Computed values

| Compound | Space group | System | observed | Method | Result |
|---|---|---|---|---|---|
| rubidium tetrafluoroferrate(III) (RbFeF$_{4}$) | P4/mmm | (001) in-plane biaxial strain of +2% | - | PBEsol | calculated band gap 1.12 eV |
| CoFe | Imma | +1.6% biaxial strain in the (001) plane | unstrained CoFe (CsCl type (B2), Pm-3m): saturation moment per atom = 2.35 μB (atomically ordered) | PBEsol | magnetic moment 2.18 μB per atom |
| Hf$_{3}$ZrO$_{8}$ | P2/m | - | - | PBE | calculated band gap 3.78 eV |
| HfTi$_{3}$Si$_{4}$ | Pmma | - | - | LDA | density of states within about 0.4 eV of the Fermi level 0.562 states/eV per atom |
| Ga4TeSe3 | P3m1 | +1.2% uniaxial strain along [11-20] | - | vdW-DF-cx | electron effective mass 0.08 electron masses |
| 21R-silicon carbide | R3m | (10$\bar{1}$0) in-plane biaxial strain of -0.8% | unstrained SiC (phase not stated): hole mass = 1 m_e | WC | hole mass (harmonic mean over directions) 0.649 m_e |
| TaTiN$_{2}$ | P4/mmm | (001) in-plane biaxial strain of +2.4% | - | LDA | volume 10.2 Å³ per atom |
| GeScInS$_{4}$ | R3m | - | - | HSEsol | calculated band gap 0.74 eV |